DFT results

Compound & Symmetry & System & Theory & Result \\
\hline
Cr6PdPtN2 & Fm-3m & +6.75% shear strain between [001] and [110] & optB88-vdW & DOS near EF (about ±0.2 eV) 1.411 states/eV per atom; max. atomic spin moment ms 0.007 μB \\
TaMoIr2 & I-4m2 & on the lattice of TaFeIr2 & WC & DOS near EF (about ±0.2 eV) 0.816 states/eV per atom; average Fermi velocity 4.219 10⁵ m/s \\
BaSrZnAl & R3m & - & PBEsol+SOC & DOS near EF (about ±0.2 eV) 1.117 states/eV per atom; average Fermi velocity 2.335 10⁵ m/s \\
CrB-type WB & - & [010] axis strained uniaxially by -2.4% & DFT (PBEsol) & DOS near EF (about ±0.2 eV) 0.383 states/eV per atom; average Fermi velocity 6.839 10⁵ m/s; strain energy Es 7.878 meV/atom; uniaxial stress (tension positive) -10.72 GPa \\
TaNiSi & #189 & - & DFT (PBEsol) & DOS near EF (about ±0.2 eV) 0.748 states/eV per atom; Hill shear modulus 121.5 GPa; Hill-averaged Young's modulus 309.7 GPa; second-order elastic constant C11 370.3 GPa; second-order elastic constant C12 145.0 GPa; second-order elastic constant C13 171.9 GPa \\
HfTi2Ga & #123 & - & DFT-LDA & DOS near EF (about ±0.2 eV) 0.846 states/eV per atom \\
Au4Si & Im-3m & - & r2SCAN meta-GGA & DOS near EF (about ±0.2 eV) 0.272 states/eV per atom \\
RhCu & #166 & in the PtCu lattice & PBEsol+SOC & DOS near EF (about ±0.2 eV) 1.419 states/eV per atom; max. atomic spin moment ms 0.002 μB \\
Ti2Ni & #139 & in the Ti2Au lattice & HSE06 hybrid DFT & DOS near EF (about ±0.2 eV) 0.718 states/eV per atom; average Fermi velocity 4.126 10⁵ m/s \\
TiRhAl & #194 & - & PBEsol+SOC & DOS near EF (about ±0.2 eV) 0.700 states/eV per atom \\
Ta2Al3Pb & #69 & - & r²SCAN+SOC & DOS near EF (about ±0.2 eV) 0.300 states/eV per atom \\
Ti2Co & #139 & at 2 gigapascals & r2SCAN meta-GGA & DOS near EF (about ±0.2 eV) 0.762 states/eV per atom; average Fermi velocity 3.406 10⁵ m/s; near-EF spin polarization 2.03 %; max. atomic spin moment ms 1.225 μB \\